First-principles data

According to derived from the RPA on formation and cohesion (on r²SCAN's orbitals), cubic CoSeS (space group P2_13, cubic) has a heat released on formation per unit weight in the random phase approximation of 0.591 kJ/g.
According to derived from the RPA on formation and cohesion (on r²SCAN's orbitals), orthorhombic ScTaC (space group Pmmn, orthorhombic) has a heat released on formation per unit weight in the random phase approximation of 0.768 kJ/g.